Calculations on Ag1 Cu2 Mn1 Se4 (space group #40) with r2SCAN yield a density of 5.639 g/cm³, a mean nearest-neighbor separation of 2.407 Å, a lattice parameter a of 7.932 Å, a cell length b of 8.012 Å and a lattice parameter c of 11.23 Å.

Calculations on GaAlO3 (space group Pnma) with r2SCAN yield a density of 5.452 g/cm³, a mean nearest-neighbor separation of 1.889 Å, a lattice parameter a of 4.958 Å, a cell length b of 7.327 Å, a lattice parameter c of 4.852 Å and an average Ga-site bond length (8 nearest neighbors) of 2.229 Å.

With PBEsol, we obtain for Au2Sn2Te3 (space group Cmce) a density of 8.849 g/cm³, a mean nearest-neighbor separation of 2.754 Å, a lattice parameter a of 7.714 Å, a cell length b of 10.87 Å, a lattice parameter c of 9.077 Å and an average Au-site bond length (7 nearest neighbors) of 3.169 Å.

Calculations on Ge1 La2 Mg6 Si1 (space group #38) with r2SCAN yield a density of 3.565 g/cm³, a mean nearest-neighbor separation of 2.819 Å, a lattice parameter a of 6.208 Å, a cell length b of 6.210 Å, a lattice parameter c of 12.67 Å and a first-shell ⟨d⟩ at the Mg site of 2.883 Å.

Experimentally, CS2 (phase not stated) has a density of 1.5539 g/cm³ (157.5 K). Calculations on CS2 (space group Pbcn) with HSE06+D3 yield a density of 1.390 g/cm³, a mean nearest-neighbor separation of 1.542 Å, a lattice parameter a of 6.092 Å, a cell length b of 8.017 Å, a lattice parameter c of 7.450 Å and a first-shell ⟨d⟩ at the S site of 1.542 Å.

With r2SCAN, we obtain for ScPd2Ga7 (space group I4/mmm) a density of 7.210 g/cm³, a mean nearest-neighbor separation of 2.598 Å, a lattice parameter a of 4.186 Å, a lattice parameter c of 19.61 Å and an average Pd-site bond length (8 nearest neighbors) of 2.555 Å.

With r2SCAN, we obtain for Ag1 Cu2 S8 Sn3 (space group #166) a density of 4.668 g/cm³, a mean nearest-neighbor separation of 2.375 Å, a lattice parameter a of 7.390 Å, a lattice parameter c of 19.12 Å and an average Sn-site bond length (6 nearest neighbors) of 2.580 Å.

With PBEsol, we obtain for Hf1 N4 Ru2 V1 (space group #160) a density of 10.16 g/cm³, a mean nearest-neighbor separation of 2.046 Å, a lattice parameter a of 3.149 Å, a lattice parameter c of 27.84 Å and an average Ru-site bond length (6 nearest neighbors) of 2.172 Å.